AgScSrTe3 [P2_1/m], Mg_Ag center, 1/4 substitution / r²SCAN / unit-cell edge length a 8.771 angstrom / lattice constant b 4.338 angstrom / unit cell dimension c 9.876 angstrom / ⟨d_NN⟩ (dopant site, 6-fold coordination) 2.845 angstrom / relative change in volume per atom 1.049 %
In5Ge, (010)-oriented film, slab thickness of about 8 Å / GGA-PBEsol / unit-cell edge length a 3.398 angstrom / lattice constant b 5.299 angstrom / average distance from each atom to its closest neighbor 3.075 angstrom / thickness between the outermost atoms 5.359 angstrom
ordered In0.25Al0.75Te [P6_3mc], As_Te center (site 1 of 4), 1/24 substitution / r²SCAN+D3(BJ) / unit-cell edge length a 4.129 angstrom / unit cell dimension c 34.51 angstrom / ⟨d_NN⟩ (dopant site, 3-fold coordination) 2.437 angstrom / relative change in volume per atom -1.470 %
Sn2Ag [I4/mmm], Pb_Sn center, 1/18 substitution / r²SCAN / unit-cell edge length a 3.193 angstrom / unit cell dimension c 14.13 angstrom / ⟨d_NN⟩ (dopant site, 12-fold coordination) 3.342 angstrom / relative change in volume per atom 0.527 %